Relaxed structures from a DFT study of Si on P's site at the Ga core of the perfect 60° dislocation in GaP (F-43m)

They can include metastable forms and reference structures, such as a clean host or a free molecule. Learned potentials proposed many of the starting structures, and made any amorphous part.

The defect in the dipole's cell (Ga288P287Si, charge -1), relaxed in r2SCAN:
576
Lattice="18.2202 -18.9769 -0.8794 21.7806 18.9769 0.4988 0 0 15.4207" pbc="T T T"
P 23.914 -0.402 -0.229
P 22.13 -3.562 0.002
Ga 17.624 -2.769 -0.014
Ga 24.347 -2.749 0.001
P 20.071 -6.722 0.145
Ga 22.29 -5.93 0.124
P 15.473 -3.606 0.069
P 19.851 -16.212 0.188
Ga 15.503 -15.416 0.246
Ga 22.141 -15.415 0.189
P 22.299 -13.042 0.217
Ga 24.573 -12.282 0.234
Ga 17.867 -12.249 0.246
P 17.908 -9.887 0.246
P 24.623 -9.885 0.212
Ga 20.124 -9.088 0.204
Ga 26.878 -9.078 0.25
P 26.88 -6.656 0.186
Ga 15.638 -5.952 0.203
Ga 29.134 -5.764 0.244
P 29.158 -3.309 0.153
P 15.651 -13.056 0.305
P 10.663 -0.659 0.265
Ga 13.527 -9.115 0.363
P 13.471 -6.788 0.363
Ga 11.185 -2.928 0.388
Ga 31.6 -2.655 0.429
P 11.329 -9.887 0.488
Ga 9.106 -6.131 0.59
P 38.885 -0.421 0.617
P 6.883 -6.785 0.696
P 9.095 -3.843 0.709
P 32.216 -0.311 0.701
Ga 34.573 0.427 0.662
Ga 4.981 -2.75 0.843
P 35.058 2.765 0.807
Ga 33.119 6.779 0.934
P 5.523 -0.432 1.033
Ga 7.871 0.296 1.044
Ga 1.168 0.42 1.002
Ga 30.89 3.838 1.02
P 30.892 6.129 1.035
P 8.492 2.627 1.107
Ga 28.668 9.877 1.127
P 28.751 3.009 1.178
Ga 10.916 3.313 1.232
P 10.884 5.768 1.212
Ga 26.506 6.802 1.212
P 13.135 9.073 1.231
P 26.462 9.129 1.229
P 24.345 5.942 1.317
Ga 13.13 6.651 1.282
P 19.877 9.072 1.331
Ga 15.392 9.864 1.302
Ga 22.093 9.878 1.31
P 22.147 12.241 1.335
P 15.452 12.254 1.301
Ga 17.719 13.032 1.344
Ga 24.36 13.066 1.301
P 15.63 2.722 1.413
Ga 17.847 3.535 1.442
Ga 24.483 3.587 1.374
P 17.701 5.906 1.361
Ga 19.918 6.705 1.361
P 17.907 15.404 1.392
P 24.532 15.422 1.374
Ga 20.195 16.21 1.411
P 13.867 -0.514 1.497
P 22.329 2.747 1.461
Ga 16.019 0.365 1.594
P 20.551 -0.422 1.677
P 27.183 -0.346 1.707
Ga 22.73 0.399 1.653
P 18.765 -3.572 1.935
Ga 20.954 -2.771 1.899
P 25.583 -3.514 1.973
Ga 14.349 -2.812 1.978
Ga 27.843 -2.659 2.022
Ga 29.073 0.876 2.016
Ga 18.788 -15.407 2.125
Ga 21.195 -12.247 2.146
P 21.245 -9.875 2.133
Ga 23.487 -9.09 2.13
P 16.748 -6.741 2.131
P 23.452 -6.709 2.067
Ga 18.939 -5.932 2.064
Ga 25.69 -5.896 2.09
P 16.542 -16.232 2.159
P 18.954 -13.042 2.166
Ga 14.6 -12.238 2.248
P 28 -9.922 2.196
Ga 16.811 -9.093 2.179
P 30.268 -6.624 2.203
P 14.616 -9.898 2.275
Ga 12.372 -6.029 2.307
Ga 32.557 -5.891 2.337
P 12.257 -3.71 2.294
Ga 10.225 -9.154 2.438
P 32.711 -3.5 2.373
Ga 35.06 -2.761 2.45
P 10.201 -6.85 2.493
Ga 5.841 -5.968 2.646
P 35.589 -0.424 2.567
Ga 37.874 0.4 2.56
P 5.929 -3.63 2.747
Ga 8.141 -2.971 2.676
Ga 31.369 0.706 2.687
Ga 34.107 3.648 2.762
P 34.177 5.976 2.837
P 2.213 -0.4 2.92
P 31.908 2.973 2.887
P 8.762 -0.705 2.999
Ga 4.503 0.41 2.956
P 5.013 2.749 2.993
Ga 7.366 3.472 3.028
P 7.468 5.869 3.049
Ga 29.798 6.844 2.991
P 29.771 9.152 3.038
Ga 27.659 3.761 3.127
P 27.607 6.074 3.133
Ga 9.754 6.622 3.118
Ga 12.012 9.919 3.137
P 12.177 2.607 3.197
P 14.309 5.878 3.233
Ga 23.237 6.729 3.247
P 16.525 9.065 3.236
P 23.187 9.087 3.232
Ga 25.378 9.911 3.169
P 25.41 12.253 3.213
Ga 12.623 0.237 3.316
P 25.58 2.796 3.317
Ga 14.416 3.488 3.301
P 21.044 5.916 3.294
Ga 16.549 6.685 3.276
Ga 18.763 9.861 3.258
P 18.825 12.233 3.269
Ga 21.065 13.037 3.27
P 21.259 15.401 3.327
Ga 23.506 16.238 3.315
P 19.011 2.743 3.394
Ga 21.201 3.553 3.374
P 17.203 -0.429 3.566
P 23.866 -0.418 3.634
Ga 19.381 0.389 3.564
Ga 26.003 0.469 3.592
Ga 17.623 -2.77 3.84
P 15.472 -3.607 3.923
P 22.129 -3.567 3.856
Ga 24.348 -2.761 3.86
P 19.861 -16.21 4.043
Ga 22.147 -15.414 4.044
P 20.07 -6.724 3.999
P 26.884 -6.654 4.042
Ga 22.289 -5.934 3.979
P 29.175 -3.303 4.023
Ga 15.508 -15.419 4.103
P 22.303 -13.041 4.072
Ga 24.576 -12.28 4.09
Ga 17.868 -12.25 4.101
P 17.908 -9.889 4.101
P 24.625 -9.884 4.067
Ga 20.124 -9.089 4.058
Ga 26.88 -9.076 4.106
Ga 15.636 -5.954 4.058
Ga 29.14 -5.763 4.103
P 10.661 -0.658 4.121
P 15.653 -13.058 4.16
Ga 13.525 -9.12 4.217
P 13.47 -6.791 4.217
Ga 11.184 -2.927 4.243
P 11.328 -9.896 4.342
Ga 31.634 -2.648 4.303
Ga 9.104 -6.129 4.446
P 38.923 -0.427 4.468
P 32.297 -0.332 4.513
Ga 34.594 0.419 4.511
P 6.881 -6.779 4.552
P 9.095 -3.841 4.565
Ga 4.976 -2.749 4.699
P 35.068 2.758 4.666
Ga 30.896 3.807 4.849
Ga 33.116 6.767 4.787
P 5.515 -0.43 4.892
Ga 7.866 0.297 4.901
Ga 1.191 0.42 4.854
P 30.892 6.106 4.89
P 8.49 2.628 4.963
P 28.744 2.999 5.041
Ga 28.662 9.886 4.985
Ga 10.915 3.314 5.087
P 10.884 5.769 5.067
Ga 13.13 6.651 5.137
Ga 26.497 6.808 5.074
P 13.136 9.075 5.085
P 26.458 9.134 5.082
P 15.456 12.254 5.147
Ga 24.477 3.586 5.244
P 17.702 5.906 5.218
P 24.34 5.941 5.173
Ga 19.92 6.706 5.218
P 19.876 9.075 5.189
Ga 15.393 9.864 5.152
Ga 22.093 9.88 5.167
P 22.144 12.245 5.193
Ga 17.724 13.026 5.199
Ga 24.358 13.067 5.155
P 24.527 15.424 5.232
P 15.632 2.722 5.268
P 22.323 2.746 5.318
Ga 17.85 3.535 5.3
P 17.923 15.395 5.25
Ga 20.208 16.208 5.266
P 13.87 -0.513 5.352
Ga 16.022 0.365 5.449
P 20.531 -0.427 5.532
Ga 22.702 0.397 5.52
P 27.182 -0.345 5.566
P 18.761 -3.576 5.789
P 25.581 -3.516 5.831
Ga 14.35 -2.812 5.832
Ga 20.95 -2.774 5.753
Ga 29.106 0.843 5.845
P 23.451 -6.711 5.922
Ga 18.937 -5.935 5.918
Ga 25.689 -5.899 5.947
Ga 27.84 -2.658 5.883
P 16.555 -16.231 6.012
Ga 18.795 -15.406 5.98
P 18.957 -13.042 6.02
Ga 21.197 -12.247 6.001
P 21.246 -9.876 5.988
Ga 16.809 -9.095 6.033
Ga 23.486 -9.092 5.985
P 16.746 -6.743 5.985
Ga 14.596 -12.242 6.102
P 14.614 -9.901 6.129
P 27.999 -9.924 6.052
P 30.269 -6.628 6.061
P 12.257 -3.71 6.148
Ga 12.372 -6.029 6.161
Ga 32.562 -5.909 6.188
P 32.732 -3.531 6.225
Ga 10.224 -9.156 6.29
P 10.201 -6.851 6.346
Ga 35.074 -2.764 6.307
P 35.654 -0.435 6.396
Ga 37.908 0.399 6.402
Ga 5.84 -5.965 6.503
Ga 8.141 -2.97 6.532
Ga 31.413 0.663 6.47
P 5.928 -3.628 6.602
Ga 34.092 3.637 6.615
P 31.895 2.951 6.735
P 34.175 5.968 6.691
P 2.198 -0.398 6.792
Ga 4.494 0.41 6.82
Ga 29.793 6.843 6.836
P 8.762 -0.704 6.853
P 5.01 2.748 6.852
Ga 7.364 3.471 6.885
P 7.467 5.868 6.904
P 29.77 9.152 6.888
Ga 27.659 3.761 7.001
P 27.601 6.076 6.985
Ga 9.753 6.621 6.974
Ga 12.011 9.916 6.993
Ga 25.377 9.915 7.025
P 12.177 2.607 7.052
P 14.309 5.879 7.087
Ga 16.549 6.688 7.131
Ga 23.239 6.727 7.108
P 16.522 9.071 7.092
P 23.187 9.086 7.088
Ga 18.761 9.865 7.116
P 18.821 12.238 7.132
P 25.41 12.256 7.067
Ga 21.061 13.041 7.13
Ga 12.624 0.237 7.17
P 25.58 2.785 7.172
Ga 14.416 3.489 7.155
Ga 21.207 3.552 7.237
P 21.045 5.915 7.151
P 21.251 15.407 7.195
Ga 23.5 16.24 7.176
P 19.015 2.743 7.253
P 17.203 -0.429 7.424
Ga 19.381 0.388 7.427
P 23.846 -0.422 7.484
Ga 25.988 0.449 7.452
P 22.121 -3.571 7.709
Ga 17.624 -2.77 7.696
Ga 24.337 -2.763 7.716
Ga 22.284 -5.938 7.833
P 15.473 -3.607 7.778
P 19.851 -16.212 7.905
Ga 22.141 -15.416 7.903
P 22.299 -13.043 7.929
Ga 24.573 -12.283 7.946
P 24.623 -9.887 7.923
Ga 20.122 -9.091 7.913
P 20.067 -6.726 7.854
P 26.881 -6.657 7.898
Ga 15.637 -5.954 7.913
P 29.178 -3.303 7.873
Ga 15.511 -15.418 7.952
P 15.656 -13.058 8.013
Ga 17.868 -12.25 7.955
P 17.907 -9.889 7.956
Ga 26.878 -9.079 7.962
Ga 29.137 -5.761 7.959
P 10.662 -0.657 7.975
Ga 13.524 -9.119 8.07
P 13.471 -6.79 8.072
Ga 11.185 -2.926 8.097
Ga 31.655 -2.675 8.149
P 11.328 -9.894 8.194
P 32.431 -0.398 8.229
Ga 9.105 -6.129 8.3
Ga 34.666 0.402 8.331
P 6.882 -6.78 8.406
P 9.096 -3.841 8.419
P 38.874 -0.416 8.36
P 35.081 2.753 8.509
Ga 4.978 -2.75 8.555
Ga 33.111 6.769 8.635
P 5.518 -0.431 8.748
Ga 1.16 0.42 8.729
Ga 30.86 3.817 8.678
P 30.887 6.116 8.735
Ga 7.868 0.296 8.756
P 8.49 2.627 8.818
Ga 28.665 9.884 8.839
P 28.71 3.029 8.922
Ga 10.915 3.313 8.942
P 10.883 5.767 8.922
Ga 26.499 6.813 8.93
P 13.135 9.072 8.94
P 26.459 9.138 8.937
P 24.346 5.936 9.031
Ga 13.13 6.65 8.992
P 19.877 9.074 9.044
Ga 15.391 9.867 9.011
Ga 22.093 9.88 9.022
P 22.144 12.244 9.048
P 15.448 12.257 9.012
Ga 24.359 13.065 9.012
P 15.631 2.723 9.124
Ga 24.5 3.578 9.11
P 17.702 5.907 9.073
Ga 19.92 6.705 9.073
Ga 17.715 13.036 9.063
P 17.9 15.409 9.132
P 24.529 15.422 9.087
Ga 20.188 16.215 9.134
P 13.87 -0.513 9.207
P 22.337 2.747 9.18
Ga 17.849 3.536 9.155
Ga 16.021 0.365 9.306
P 20.541 -0.424 9.394
P 27.152 -0.361 9.396
Ga 22.716 0.398 9.386
P 18.763 -3.574 9.645
Ga 20.952 -2.773 9.611
Ga 29.106 0.812 9.574
P 25.564 -3.528 9.683
Ga 14.351 -2.811 9.687
Ga 27.815 -2.661 9.713
Ga 18.779 -15.41 9.84
P 21.24 -9.88 9.843
Ga 23.481 -9.098 9.84
P 16.747 -6.742 9.841
P 23.442 -6.719 9.776
Ga 18.938 -5.934 9.774
Ga 25.678 -5.907 9.8
P 16.531 -16.234 9.877
P 18.95 -13.046 9.877
Ga 21.191 -12.251 9.856
P 27.996 -9.928 9.907
Ga 16.81 -9.094 9.888
P 30.261 -6.636 9.916
Ga 14.598 -12.239 9.952
P 14.615 -9.899 9.983
Ga 12.374 -6.028 10.016
P 12.258 -3.709 10.003
Ga 31.435 0.656 10.039
Ga 10.228 -9.152 10.143
Ga 32.549 -5.893 10.053
P 32.68 -3.515 10.125
P 10.204 -6.848 10.201
Ga 35.019 -2.748 10.183
P 35.514 -0.404 10.34
Ga 37.821 0.401 10.303
Ga 5.842 -5.968 10.358
Ga 8.143 -2.971 10.387
Ga 34.089 3.642 10.448
P 5.93 -3.63 10.457
P 31.901 2.936 10.528
P 34.177 5.972 10.535
P 2.202 -0.401 10.645
P 8.764 -0.705 10.708
Ga 4.496 0.409 10.673
P 5.01 2.747 10.707
Ga 7.364 3.47 10.74
Ga 29.797 6.849 10.688
P 29.775 9.156 10.744
P 7.465 5.866 10.76
Ga 9.752 6.619 10.829
Ga 12.009 9.914 10.846
P 12.177 2.607 10.907
Ga 27.685 3.805 10.867
P 14.308 5.879 10.943
P 27.598 6.11 10.853
P 16.522 9.071 10.949
P 23.188 9.086 10.943
Ga 25.379 9.912 10.882
P 25.411 12.253 10.924
Ga 12.624 0.237 11.025
P 25.617 2.78 11.037
Ga 14.416 3.489 11.011
P 21.047 5.915 11.006
Ga 16.548 6.688 10.986
Ga 23.24 6.729 10.959
Ga 18.761 9.863 10.97
P 18.821 12.235 10.985
Ga 21.062 13.039 10.984
P 21.254 15.403 11.047
Ga 23.502 16.237 11.03
P 19.014 2.744 11.107
Ga 21.206 3.551 11.089
P 17.204 -0.428 11.28
Ga 19.382 0.389 11.283
Ga 26.03 0.423 11.318
P 23.868 -0.415 11.357
P 15.474 -3.606 11.634
P 22.124 -3.569 11.567
Ga 17.624 -2.769 11.551
Ga 24.342 -2.758 11.573
P 20.068 -6.725 11.71
Ga 22.286 -5.936 11.689
P 29.109 -3.371 11.716
P 19.849 -16.214 11.758
Ga 15.49 -15.412 11.813
Ga 22.139 -15.418 11.757
P 22.296 -13.046 11.784
Ga 24.569 -12.288 11.801
Ga 17.865 -12.249 11.811
P 17.906 -9.888 11.812
P 24.615 -9.895 11.778
Ga 20.122 -9.09 11.769
Ga 26.868 -9.092 11.817
P 26.861 -6.679 11.752
Ga 15.638 -5.952 11.768
Ga 29.105 -5.795 11.809
P 10.663 -0.658 11.831
P 15.649 -13.053 11.87
Ga 13.528 -9.116 11.925
P 13.472 -6.788 11.927
P 11.332 -9.89 12.048
Ga 11.186 -2.927 11.953
Ga 31.492 -2.666 12.025
Si 31.882 -0.3 12.148
Ga 9.107 -6.13 12.156
P 38.882 -0.424 12.202
Ga 29.178 0.752 12.176
P 6.884 -6.781 12.262
P 9.097 -3.842 12.274
Ga 34.392 0.474 12.256
Ga 4.979 -2.751 12.409
P 35.043 2.777 12.374
Ga 30.906 3.811 12.483
Ga 33.123 6.775 12.482
P 5.519 -0.432 12.601
Ga 7.869 0.296 12.61
Ga 1.164 0.418 12.576
P 30.903 6.11 12.581
P 8.491 2.627 12.673
Ga 28.667 9.883 12.695
P 28.779 3.003 12.756
Ga 10.915 3.313 12.797
P 10.883 5.767 12.777
Ga 13.129 6.651 12.848
Ga 26.498 6.82 12.796
P 13.134 9.074 12.796
P 26.46 9.142 12.801
Ga 24.492 3.583 12.935
P 17.701 5.907 12.927
P 24.345 5.94 12.883
Ga 19.92 6.705 12.926
P 19.877 9.073 12.898
Ga 15.39 9.869 12.867
Ga 22.094 9.879 12.877
P 22.146 12.242 12.902
P 15.448 12.259 12.867
Ga 17.716 13.032 12.914
Ga 24.36 13.064 12.867
P 24.531 15.42 12.941
P 15.631 2.723 12.979
P 22.333 2.747 13.031
Ga 17.848 3.536 13.009
P 17.904 15.402 12.971
Ga 20.19 16.208 12.983
P 13.869 -0.514 13.063
Ga 16.021 0.365 13.16
Ga 22.718 0.397 13.243
P 20.543 -0.424 13.251
P 27.343 -0.294 13.277
P 18.764 -3.573 13.501
P 25.577 -3.511 13.541
Ga 14.35 -2.812 13.543
Ga 20.953 -2.771 13.466
P 23.448 -6.711 13.633
Ga 18.94 -5.932 13.63
Ga 27.821 -2.626 13.563
P 16.531 -16.234 13.723
Ga 18.78 -15.409 13.691
P 18.95 -13.044 13.731
Ga 21.192 -12.249 13.711
P 21.242 -9.877 13.699
Ga 16.813 -9.09 13.744
Ga 23.483 -9.092 13.696
P 16.749 -6.739 13.697
Ga 25.685 -5.894 13.656
Ga 14.604 -12.229 13.812
P 14.617 -9.891 13.84
P 27.997 -9.928 13.762
P 30.261 -6.633 13.768
Ga 12.372 -6.03 13.872
Ga 32.553 -5.896 13.912
P 12.258 -3.711 13.859
P 32.688 -3.516 13.934
Ga 10.227 -9.158 13.999
Ga 35.028 -2.753 14.014
P 10.202 -6.853 14.057
P 35.526 -0.408 14.115
Ga 37.829 0.401 14.125
Ga 5.843 -5.968 14.213
Ga 8.143 -2.971 14.241
Ga 31.662 0.796 14.2
P 5.931 -3.63 14.312
Ga 34.113 3.678 14.323
P 31.882 3.06 14.448
P 34.177 6 14.402
P 2.205 -0.402 14.494
Ga 4.498 0.409 14.526
Ga 29.799 6.828 14.537
P 8.765 -0.705 14.563
P 5.011 2.747 14.561
Ga 7.365 3.47 14.595
P 7.466 5.866 14.615
P 29.775 9.14 14.597
Ga 27.68 3.734 14.675
P 27.611 6.057 14.695
Ga 9.752 6.619 14.685
Ga 12.009 9.916 14.704
Ga 25.378 9.916 14.74
P 12.177 2.607 14.763
P 14.308 5.879 14.798
Ga 16.548 6.688 14.84
Ga 23.238 6.728 14.811
P 16.522 9.07 14.803
P 23.188 9.085 14.798
Ga 18.761 9.862 14.824
P 18.823 12.233 14.837
P 25.411 12.256 14.781
Ga 21.063 13.037 14.838
Ga 12.624 0.237 14.881
P 25.591 2.797 14.877
Ga 14.415 3.489 14.866
Ga 21.204 3.554 14.939
P 21.044 5.916 14.86
P 21.256 15.401 14.898
Ga 23.503 16.236 14.882
P 19.013 2.743 14.961
P 17.203 -0.429 15.135
Ga 19.381 0.388 15.137
Ga 26.078 0.477 15.105
